AsNZr2 in P4/mmm by rev-vdW-DF2 (remark: doubtful: it includes the strain energy of another functional's geometry) -> formation energy per atom -0.98 eV/atom